Computed values

- one Al atom on free-standing monolayer h-BN with a single B vacancy, at 2% biaxial tension: HSE06+rVV10 on r²SCAN+rVV10 geometries (remark: the same calculation in r2SCAN+rVV10 missed its lab check; the saddle is unconfirmed) E_TS − E_free atom for penetration through the sheet -11.75 eV, energy difference between the penetration transition state and an adatom on the pristine sheet, positive if the transition state is higher -11.41 eV
- isolated slab with 8 metal-atom layers built from bulk antipolar Pbca HfO₂ in the (011) orientation, indexed with a = 10.0 Å, b = 5.2 Å, c = 5.0 Å, no adsorbates: one-shot HSE06 on r²SCAN+rVV10 orbitals and geometries (remark: not checked against measurements; the k-mesh can miss a band edge) mean IE of the two faces 7.45 eV, E_vac − E_CBM averaged over both faces 1.68 eV, theoretical band gap (counting any surface states) 5.77 eV
- gaseous SiCl3OC(CH3)(CHC(CH3)(O)): PBE0-D3(BJ) μ_D 8.15 D, HOMO eigenvalue -7.67 eV, theoretical HOMO-LUMO gap 5.02 eV, vibrational energy at 0 K 314.2 kJ mol⁻¹, standard molar entropy S°_m(298 K) 482 J/(mol K)
- a-In–Ga–Zn–O with cation ratio In:Ga:Zn = 2:1:1, O atom (bonded to 2 In and 2 Zn; 3.28 Å from the defect) at an O vacancy (charge +2; the missing O was bonded to 4 In; nearest metals In at 2.1 Å, In at 2.5 Å, In at 2.6 Å, In at 2.7 Å and Zn at 3.6 Å): r2SCAN (remark: such values missed their lab check; a learned potential made the glass) ¹⁷O C_Q 2.37 MHz, η_Q 0.41
- gaseous Al(NEt2)3, name: tris(diethylamido)aluminium: r²SCAN-D4//ωB97X-D3(BJ) (remark: this method's mean absolute error is over its lab check's limit) vertical ionisation energy (VIE) 6.87 eV
- a-Si₃N₄ with 4.3 NH₂/nm² and 4.3 NH/nm², reaction N-H* + Ru(acac)3 → N-Ru(acac)2* + Hacac (Ru(acac)3 = tris(acetylacetonato)ruthenium) at a full inhibitor layer of acetic acid (bound by AcOH + NH2* → C2H3O2* + NH3; 4.3 per nm²), less one molecule per cell,, supercell area 1.16 nm², p_gas = 10 Pa: transition-state theory on HSE06-D3(BJ)//r²SCAN+rVV10 (remark: not checked against measurements; from a constrained structure, not a true saddle; its edge-sharing tetrahedra may be unusually reactive; one patch of a glass that a learned potential made; the slab has a lower form; with estimated vibrations) log10 of the net rate per site in s⁻¹ at 150 °C, ignoring competing reactions -24.1, log10 of the net rate per site in s⁻¹ at 250 °C, ignoring competing reactions -20.2, log10 of the net rate per site in s⁻¹ at 350 °C, ignoring competing reactions -17.6
- amorphous AlOF, reaction Al(hfac)2* + F* + Hhfac(g) → Al(hfac)3* + HF(g) at a top Al atom (originally bonded to 4 F and 2 O), in a rebuilt form of the surface, 1.39 nm² cell: r²SCAN+rVV10 (remark: not checked against measurements; a state may be metastable; crowded by its periodic images; one site of one small amorphous model) energy change on ligand uptake 1.09 eV
- polar orthorhombic (Pca21) Hf0.5Zr0.5O2 with Sc on 6.25% of the cation sites and compensating vacancies on 1.56% of the O sites, (111) film at -2% biaxial strain, one quasi-random Hf15Zr15Sc2O63 cell, lowest unconstrained path found for polarization reversal in 32 formula units: r2SCAN (remark: not checked against measurements) polarization reversal barrier 26.1 meV per formula unit